[HSE06] ordered Mg₀.₁₂₅Zn₀.₈₇₅Se (space group F4̄3m, cubic), As at an interstitial site (Asᵢ), alloy with an ordered atomic arrangement: dNN(As–Zn) at q = +1 = 2.33 Å, dNN(As–Se) at q = 0 = 2.31 Å, dNN(As–Se) at q = -1 = 2.35 Å